First-principles data

Sn₂Sc₆SiTe₃ (C2/m)
functional: HSE06
computed band gap: 0.00 eV

BaCuAs2 (Cmcm), -1% biaxial strain in the (001) plane
functional: TM
computed band gap: 0.00 eV

AuCuTlRbI₄ (C2)
functional: HSE06
computed band gap: 3.73 eV

antiperovskite Ca3SnO (Pm-3m)
functional: SCAN
remark: doubtful: the gap is so narrow that the bands may be crossed or inverted
computed band gap: 0.03 eV

barium lead fluoride BaPb₂F₆ (Immm), at 7.5 GPa
functional: HSE06
computed band gap: 5.67 eV

ordered Ga₀.₇₅Al₀.₂₅P₀.₅Sb₀.₅ (Cmm2)
functional: PBEsol
computed band gap: 0.23 eV

Ga₃CuP₂Te₂ (P4̄m2)
functional: MS2
computed band gap: 0.56 eV

InP (Fm-3m), on the lattice of ScP
functional: HSE06
computed band gap: 0.00 eV
experimental value: InP (phase not stated): band gap 1.35 eV (p-type layer)

CuAl3 (C2/m)
functional: HSE06
computed band gap: 0.00 eV

CaRu2As2 (I4/mmm)
functional: WC
computed band gap: 0.00 eV

Cd₂KCsOSe₂ (Cm)
functional: DD-PBE0
computed band gap: 2.90 eV

ordered K₀.₇₅Rb₀.₂₅I (Cmmm)
functional: DD-RSH-CAM
computed band gap: 6.57 eV

ordered Zr₀.₇₅Ti₀.₂₅O₂ (P4̄3m), -1.6% equibiaxial strain in (001)
functional: HSEsol
computed band gap: 5.09 eV

Cs₂SeBr₆ (Fm3̄m)
functional: HSE06
computed band gap: 2.63 eV

ScIn2GaN4 (P3m1)
functional: MS0
computed band gap: 1.02 eV

InB₄NAs₄ (R3m)
functional: TPSS
computed band gap: 0.22 eV